{"compound": "the reaction SiHCl3* → SiCl3* + H* on Rh(100)", "method": "optB88-vdW//rev-vdW-DF2", "remark": "not checked against measurements", "energy change of the surface reaction, each species adsorbed on its own [eV]": -1.74}